With HSE06, we obtain for substitutional hafnium on the silicon site adjacent to substitutional hafnium on the silicon site in beta-Si₃N₄ (P6₃/m) (lowest formation energy configuration for each q) (remark: it may have changed its form; not checked against measurements) a change in defect formation energy at +1.5% volumetric strain under hydrostatic deformation, charge state -2, Fermi level at the VBM of -580 meV and a formation enthalpy change of the defect in charge state -2 with +2% equibiaxial strain in the (001) plane, Fermi energy at the valence-band edge of -1042 meV.
Calculations on substitutional calcium on the gallium site adjacent to substitutional fluorine on the nitrogen site in GaN (lowest formation energy configuration for each q) with HSE06 (remark: a charge isn't stable at this strain; not checked against measurements) yield a change in defect formation energy at +1.5% volumetric strain under hydrostatic deformation, charge state -1, Fermi level at the VBM of -271 meV.